Simulation summary

Q: What does DFT (PBEsol) give for Cd2Rh (#123)?
A: The logarithmic mean energy of the phonons that couple is 10.9 meV and the product of λ and the phonons' mean square energy is 28 meV².